First-principles data

Formula, Symmetry, Theory, Real dielectric function ε1(633 nm), Imaginary part of the relative permittivity at 633 nm
Mg-Zr-Ag compound MgZr₄Ag, P4/mmm, r²SCAN, -4.9, 22
Pd5InAl4, P4/mmm, r²SCAN, -5.4, 2.2
Mg-Ag-Zn compound Mg₂Ag₅Zn₂, P6̄m2, r²SCAN, -21, 14
La-Mg-Ag-Zn compound La₂MgAg₃Zn₄, P4̄m2, r²SCAN, -7.7, 13
hafnium titanium aluminum carbide (HfTi₂AlC), P4/mmm, r²SCAN, 16, 19
ordered Sr₀.₂₅Ca₀.₇₅Si, Pmm2, r²SCAN, 13, 7.3
Y-Pd compound YPd₂, Cmcm, r²SCAN, 5.4, 14
HfAgZn, P4/nmm, r²SCAN, -0.87, 22